Within HSE06, trigonal NaAgBaMnV2O8 (space group P3m1, #156) is found to have a calculated bandgap of 3.23 eV.
tetragonal intermetallic Mn2PtPdNi2 (space group P4/mmm, #123) (at 2 gigapascals) was studied in PBEsol+DMFT, where its calculated bandgap equals 0.00 eV.
Within PBEsol, orthorhombic intermetallic TaAu3 (space group Pmmn, #59) is found to have a calculated bandgap of 0.00 eV.
Within GW (G0W0 from HSE06), hexagonal NaGeP (space group P6_3mc, #186) is found to have a calculated bandgap of 1.47 eV.